At the r2SCAN level, Be5Hf in No. 191 shows a highest phonon frequency ω_max of 750 cm^-1, an average phonon frequency of 452 cm^-1, a Debye characteristic temperature from the first moment of the phonon spectrum of 868 K, a largest gap in the phonon spectrum of 92 cm^-1, a zero-point energy (ZPE) of 84.1 meV per atom and a specific isochoric heat capacity c_v at T = 298 K of 0.448 kJ/(kg K).
At the r2SCAN level, CaAl4O7 in C2/c (at 300 K) shows a phonon frequency at 50% of cumulative κ_lat (grain size 100 nm) of 111 cm^-1 and a phonon frequency at 90% of cumulative κ_lat (grain size 100 nm) of 409 cm^-1.